| crystal | system | theory | remark | result |
|---|---|---|---|---|
| thermal ALD of Rh on Rh(111) from [RhCl(PF3)2]2, then chd | doses: 10 Pa for 2 s then 100 Pa for 10 s, with 5 s purges, chd: 1,3-cyclohexadiene | a mean-field microkinetic model on rev-vdW-DF2 (worse than guessing on published processes) | this model missed its lab check; no growth of Rh, with solid C favoured; that may be false, as this functional puts deposition too far uphill; not yet steady | net Rh growth per cycle at 200 °C 0.10 atoms/nm² |
| RhSi thermal ALD with sequential Rh(CH2CHCH2)(CO)2 and SiH4 pulses on Si-terminated RhSi(011) (MnP-type cell with b < a < c) | doses: 10 Pa for 2 s then 100 Pa for 10 s, with 5 s purges | a mean-field microkinetic model on r2SCAN+rVV10//rev-vdW-DF2 (worse than guessing on published processes) | this model missed its lab check; growth from the precursor alone may be false; the model has no sink for the precursor's carbon, so any that stays limits growth; no growth of RhSi, with solid SiC favoured; that may be false, as this functional puts deposition too far uphill | net Rh growth per cycle at 100 °C 0.00 atoms/nm²; net Si growth per cycle at 100 °C 0.00 atoms/nm² |